Calculated properties

crystal; space group; case; functional; remark; formation energy [eV/atom]
orthorhombic NiSc2C4; #72; -; GGA-PBEsol; -; -0.30
orthorhombic SnIn3Au2Ni2; #25; -; GGA-PBEsol; -; -0.17
monoclinic GaInB2P4; #5; ordered C2 structure; TM; doubtful: it includes the strain energy of another functional's geometry; -0.01
RbInAs; C2/m; -; GGA-PBEsol; -; -0.40